Simulation summary

Compound & Space group & System & Method & Remark & Total magnetic moment per cell [μB] & Maximum site-projected spin moment [μB] \\
\hline
Cd$_5$ZnS$_5$Te & P3m1 & Tl atom occupying a Cd lattice site ($\mathrm{Tl_{Cd}}$) (site 3 of 5), on 1 of 20 sublattice sites & PBEsol & doubtful: the moment doesn't fit the electron count, so bands are partly filled on this k-mesh & 0.774 & 0.138 \\